crystal  system  method  remark  result
trisilylamine adsorbed on bare TiN(100)  coverage 0.86 per nm², intact  r2SCAN+rVV10  at best metastable, as a reacted form is lower in r2SCAN+rVV10  shortest bond from adsorbate N to surface Ti 2.42 Å; shortest bond from adsorbate H to surface Ti 1.98 Å; shortest bond from adsorbate Si to surface N 1.75 Å; largest change in Si-H bond length on adsorption 0.141 Å; largest change in Si-N bond length on adsorption 0.094 Å
HNMe2 adsorbed on bare Ti(0001)  coverage 0.84 per nm², intact  rev-vdW-DF2  the program warned about an electronic state  shortest bond from adsorbate N to surface Ti 2.23 Å
SiMe3(NMe2) adsorbed on hydroxylated anatase TiO2(001), with 4.7 terminal OH per nm²  coverage 0.78 per nm², intact  r2SCAN+rVV10  the real surface's reconstruction is left out; at best metastable, as a reacted form is lower in r2SCAN+rVV10  shortest bond from adsorbate N to surface Ti 2.44 Å; largest change in Si-N bond length on adsorption 0.082 Å; largest change in C-N bond length on adsorption 0.036 Å; largest change in C-H bond length on adsorption -0.014 Å
HfCp(NMe2)3 adsorbed on bare C54-TiSi2(001)  coverage 0.64 per nm², intact  optB88-vdW  partly dissociated, with a bond stretched by over 18%; the thin slab distorts; the surface is metastable, as it has a lower form  shortest bond from adsorbate N to surface Ti 2.20 Å